Computed values

EAM (force field) run on L10 NiFe in No. 123, +2.4% [001]/[100] shear strain (remark: without LO-TO splitting) finished: highest zone-center phonon = 300 cm-1
DFT-PBEsol run on BaB2SnO6 in R-3, -1% biaxial strain in the (0001) plane (remark: without LO-TO splitting) finished: highest zone-center phonon = 1232 cm-1